Computed values

AlB2N3 in P63mc, +1% biaxial strain in the (0001) plane, other dimensions held; DFT-LDA; average distance from each atom to its closest neighbor 1.593 Å; distance from boron to the closest atom in its first coordination shell 1.513 Å; distance from boron to the furthest atom in its first coordination sphere 1.676 Å
Y2Sc2GaN5 (yttrium scandium gallium nitride) in R3m, fixed Y2Sc2InN5 cell; DFT (PBEsol); average distance from each atom to its closest neighbor 2.308 Å; average distance from the Ga site to its 6 nearest neighbors 2.256 Å
LaBiAl2O6 (lanthanum bismuth aluminum oxide) in R32, fixed LaBiFe2O6 cell; DFT (PBEsol); average distance from each atom to its closest neighbor 2.040 Å; average distance from the Al site to its 6 nearest neighbors 1.943 Å
AlGeN2 in P6_3/mmc, fixed GaGeN2 cell; DFT (PBEsol); average distance from each atom to its closest neighbor 1.873 Å; average distance from the Al site to its 6 nearest neighbors 2.057 Å
ScIn3N4 in Cm, on the lattice of In3GaN4; DFT-LDA; average distance from each atom to its closest neighbor 2.073 Å; average distance from the Sc site to its 4 nearest neighbors 2.049 Å
intermetallic WMo in Pmm2, +2.4% strain along [010], no Poisson relaxation; DFT (PBEsol); average distance from each atom to its closest neighbor 2.720 Å; distance from tungsten to the closest atom in its first coordination shell 2.719 Å; distance from tungsten to the furthest atom in its first coordination sphere 2.768 Å
InGa2AlO6 in R3, +3.38% shear strain between [0001] and [11-20]; r2SCAN meta-GGA; average distance from each atom to its closest neighbor 1.929 Å; distance from aluminum to the closest atom in its first coordination shell 1.901 Å; distance from aluminum to the furthest atom in its first coordination sphere 1.973 Å
PdNb2Se6 (palladium niobium selenide), two-dimensional crystal, fixed PdNb2S6 cell; r2SCAN meta-GGA; average distance from each atom to its closest neighbor 2.510 Å; thickness d from the bottommost to the topmost atom 4.020 Å; average distance from the Se site to its 3 nearest neighbors 2.579 Å
Ba2CaOsO6 (barium calcium osmium oxide) in Fm-3m, (111) biaxial strain, ε_∥ = +1%, ε_⊥ = 0; DFT (PBEsol) (remark: not the ground state); average distance from each atom to its closest neighbor 2.165 Å; distance from barium to the closest atom in its first coordination shell 2.942 Å; distance from barium to the furthest atom in its first coordination sphere 2.977 Å
GaTe, sheet, +3% uniaxial strain in its plane, at right angles to a shortest lattice vector, other dimensions held; DFT (PBEsol); average distance from each atom to its closest neighbor 2.557 Å; thickness d from the bottommost to the topmost atom 4.936 Å; distance from tellurium to the closest atom in its first coordination shell 2.674 Å; distance from tellurium to the furthest atom in its first coordination sphere 2.693 Å
intermetallic Ta3Al5 in Pmmm, [010]–[100] shear strain: +1.8%; DFT (PBE); average distance from each atom to its closest neighbor 2.769 Å; distance from tantalum to the closest atom in its first coordination shell 2.738 Å; distance from tantalum to the furthest atom in its first coordination sphere 3.015 Å
TiPtS2Te2, two-dimensional crystal; DFT (PBE); average distance from each atom to its closest neighbor 2.479 Å; thickness d from the bottommost to the topmost atom 3.333 Å; lattice constant a 3.684 Å; length of lattice vector b 6.070 Å; average distance from the Ti site to its 6 nearest neighbors 2.619 Å